{"compound": "In3GaO6", "space_group": "No. 146", "system": "temperature: 900, bands: hse06, carriers: electrons, doping: 19", "method": "derived from AMSET without the carriers' screening of phonons (r2SCAN's bands fitted to HSE06's, with spin-orbit coupling), and from the phonons' Boltzmann equation (r2SCAN)", "maximum n-type thermoelectric figure of merit at 900 K (κ_L scaled from 300 K)": 0.067}
{"compound": "BaAg2SnS4", "space_group": "No. 23", "method": "derived from AMSET without the carriers' screening of phonons (r2SCAN's bands fitted to HSE06's, with spin-orbit coupling), and from the phonons' Boltzmann equation (r2SCAN+rVV10)", "maximum n-type thermoelectric figure of merit at 900 K (κ_L scaled from 300 K)": 0.63}
{"compound": "BiGaO3", "space_group": "No. 54", "method": "derived from AMSET without the carriers' screening of phonons (r2SCAN's bands fitted to HSE06's, with spin-orbit coupling), and from the phonons' Boltzmann equation (r2SCAN)", "maximum n-type thermoelectric figure of merit at 900 K (κ_L scaled from 300 K)": 0.142}
{"compound": "SrV2O6", "space_group": "No. 62", "method": "derived from AMSET without the carriers' screening of phonons (r2SCAN's bands fitted to HSE06's, with spin-orbit coupling), and from the phonons' Boltzmann equation (r2SCAN)", "maximum n-type thermoelectric figure of merit at 900 K (κ_L scaled from 300 K)": 0.106}
{"compound": "ZrGeO4", "space_group": "I41/a", "method": "derived from AMSET without the carriers' screening of phonons (r2SCAN's bands fitted to HSE06's, with spin-orbit coupling), and from the phonons' Boltzmann equation (r2SCAN)", "maximum n-type thermoelectric figure of merit at 900 K (κ_L scaled from 300 K)": 0.124}
{"compound": "ZnIn2GeN4", "space_group": "No. 121", "method": "derived from AMSET without the carriers' screening of phonons (r2SCAN's bands fitted to HSE06's, with spin-orbit coupling), and from the phonons' Boltzmann equation (r2SCAN)", "maximum n-type thermoelectric figure of merit at 900 K (κ_L scaled from 300 K)": 0.0417}
{"compound": "ZnAlAsS", "space_group": "No. 160", "method": "derived from AMSET without the carriers' screening of phonons (r2SCAN's bands fitted to HSE06's, with spin-orbit coupling), and from the phonons' Boltzmann equation (r2SCAN)", "maximum n-type thermoelectric figure of merit at 900 K (κ_L scaled from 300 K)": 0.174}
{"compound": "Lu2MoO6", "space_group": "C2/c", "method": "derived from AMSET without the carriers' screening of phonons (r2SCAN's bands fitted to HSE06's, with spin-orbit coupling), and from the phonons' Boltzmann equation (r2SCAN)", "maximum n-type thermoelectric figure of merit at 900 K (κ_L scaled from 300 K)": 0.0207}
{"compound": "InAlO3", "space_group": "No. 194", "method": "derived from AMSET without the carriers' screening of phonons (r2SCAN's bands fitted to HSE06's, with spin-orbit coupling), and from the phonons' Boltzmann equation (r2SCAN)", "maximum n-type thermoelectric figure of merit at 900 K (κ_L scaled from 300 K)": 0.0259}
{"compound": "trirutile ZnSb2O6", "method": "derived from AMSET without the carriers' screening of phonons (r2SCAN's bands fitted to HSE06's, with spin-orbit coupling), and from the phonons' Boltzmann equation (r2SCAN)", "maximum n-type thermoelectric figure of merit at 900 K (κ_L scaled from 300 K)": 0.0392}
{"compound": "Ba2WO5", "space_group": "No. 62", "method": "derived from AMSET without the carriers' screening of phonons (r2SCAN's bands fitted to HSE06's, with spin-orbit coupling), and from the phonons' Boltzmann equation (r2SCAN)", "maximum n-type thermoelectric figure of merit at 900 K (κ_L scaled from 300 K)": 0.199}
{"compound": "La3InO6", "space_group": "No. 36", "method": "derived from AMSET without the carriers' screening of phonons (r2SCAN's bands fitted to HSE06's, with spin-orbit coupling), and from the phonons' Boltzmann equation (r2SCAN)", "maximum n-type thermoelectric figure of merit at 900 K (κ_L scaled from 300 K)": 0.1206}